Calculated properties

monoclinic In₅P₃Sb₂ (space group C2, #5), (100) face, 4.8 Å thick
functional: r2SCAN meta-GGA
surface energy: 0.85 J/m²

tetragonal FePt₂ (space group I4/mmm, #139), (001) face, 17.0 Å thick
functional: DFT (PBEsol)
surface energy: 1.86 J/m²

α-Sr₂VO₄ (space group I4/mmm, #139), (100) face, 7.6 Å thick
functional: r²SCAN+rVV10
remark: doubtful: it includes the strain energy of another functional's geometry
surface energy: 1.30 J/m²

trigonal Rb₂YScS₄ (space group P-3m1, #164), (11-20) face, 7.8 Å thick
functional: HSE06 hybrid DFT
surface energy: 0.50 J/m²

cubic Mg₂AuAg (space group Fm-3m, #225), (110) face, 18.5 Å thick
functional: MS-PBEl
remark: doubtful: it includes the strain energy of another functional's geometry
surface energy: 0.92 J/m²

L12 PuPd₃, (111) face, 9.3 Å thick
functional: vdW-DF-cx
remark: doubtful: it includes the strain energy of another functional's geometry
surface energy: 1.77 J/m²

cubic ZrCoNiZn (space group F-43m, #216), (110) face, 6.3 Å thick
functional: r²SCAN+rVV10
surface energy: 2.13 J/m²

hexagonal HfZrSbAs (space group P-6m2, #187), (11-20) face, 3.9 Å thick
functional: DFT (PBEsol)
surface energy: 1.20 J/m²

tetragonal HfNbTi₃C₅ (space group I4mm, #107), (110) face, 8.8 Å thick
functional: mBEEF
remark: doubtful: it includes the strain energy of another functional's geometry
surface energy: 1.51 J/m²

monoclinic CuZrF₆ (space group C2/m, #12), (001) face, 4.1 Å thick
functional: PBEsol+SOC
remark: doubtful: it includes the strain energy of another functional's geometry
surface energy: 0.20 J/m²

monoclinic Zn₂Cr₃O₈ (space group C2/m, #12), (100) face, 9.5 Å thick
functional: DFT-LDA
remark: doubtful: it includes the strain energy of another functional's geometry
surface energy: 0.69 J/m²

cubic TiAl₁₂ (space group Im-3, #204), (001) face, 3.8 Å thick
functional: DFT-LDA
remark: doubtful: it includes the strain energy of another functional's geometry
surface energy: 1.28 J/m²

orthorhombic Ir₂Ni₅Ga (space group Fmmm, #69), (110) face, 6.3 Å thick
functional: SevenNet-l3i5 (machine-learned potential)
surface energy: 2.10 J/m²

CoVS3 (space group P21/m), (100) surface, 17.5 Å film
functional: HSE06 hybrid DFT
remark: doubtful: it includes the strain energy of another functional's geometry
surface energy: 1.15 J/m²

TiPdSi (space group Pnma), (110) surface, 8.0 Å film
functional: HSE06 hybrid DFT
remark: doubtful: it includes the strain energy of another functional's geometry
surface energy: 2.26 J/m²

rhombohedral NaAcPo₂ (space group R-3m, #166), (11-20) face, 7.2 Å thick
functional: DFT (PBEsol)
surface energy: 0.60 J/m²

Ir3Ni (space group P4/mmm), (110) surface, 7.6 Å film
functional: WC
remark: doubtful: it includes the strain energy of another functional's geometry
surface energy: 3.17 J/m²

orthorhombic Ac₄CoCl₅ (space group Immm, #71), (100) face, 8.0 Å thick
functional: vdW-DF2
remark: doubtful: it includes the strain energy of another functional's geometry
surface energy: 0.52 J/m²

monoclinic Ta₂Nb₉ (space group C2/m, #12), (001) face, 12.4 Å thick
functional: PET-OMat-S (machine-learned potential)
surface energy: 2.36 J/m²

orthorhombic Cd₂SeTe (space group Pmc2₁, #26), (110) face, 11.5 Å thick
functional: HSE12s+SOC
remark: doubtful: it includes the strain energy of another functional's geometry
surface energy: 0.24 J/m²

Hg3ZnSe2Te2 (space group R3m), (11-20) surface, 4.4 Å film
functional: HISS
remark: doubtful: it includes the strain energy of another functional's geometry
surface energy: 0.10 J/m²

orthorhombic NbRh (space group Pmma, #51), (001) face, 4.8 Å thick
functional: HSE06 hybrid DFT
remark: doubtful: it includes the strain energy of another functional's geometry
surface energy: 2.18 J/m²

B2 TiRu, (110) face, 10.8 Å thick
functional: r2SCAN meta-GGA
surface energy: 2.80 J/m²

tetragonal Ta₂WSi₂ (space group P4/mbm, #127), (100) face, 13.1 Å thick
functional: r2SCAN meta-GGA
surface energy: 2.48 J/m²

Lu5Ir2 (space group C2/c), (001) surface, 3.5 Å film
functional: HSE06 hybrid DFT
remark: doubtful: it includes the strain energy of another functional's geometry
surface energy: 1.18 J/m²

B2 RhZn, (110) face, 10.5 Å thick
functional: PET-OMAD-S (machine-learned potential)
surface energy: 1.86 J/m²

tetragonal Ru₂CoCuAl₂ (space group P4/mmm, #123), (110) face, 8.2 Å thick
functional: SevenNet-0 (machine-learned potential)
surface energy: 2.15 J/m²

tetragonal IrNi₂ (space group I4/mmm, #139), (001) face, 5.1 Å thick
functional: r²SCAN+rVV10
remark: doubtful: it includes the strain energy of another functional's geometry
surface energy: 2.73 J/m²

hexagonal ErAuSn (space group P6₃mc, #186), (10-10) face, 4.0 Å thick
functional: SevenNet-0 (machine-learned potential)
surface energy: 0.93 J/m²

ZrTa5Mo6 (space group Immm), (001) surface, 6.8 Å film
functional: r2SCAN meta-GGA
surface energy: 2.95 J/m²

monoclinic RbCo₃O₆ (space group C2/m, #12), (010) face, 8.4 Å thick
functional: r2SCAN meta-GGA
surface energy: 1.10 J/m²

orthorhombic SrPdNiGa₅ (space group Imm2, #44), (010) face, 14.2 Å thick
functional: HSE06 hybrid DFT
remark: doubtful: it includes the strain energy of another functional's geometry
surface energy: 1.11 J/m²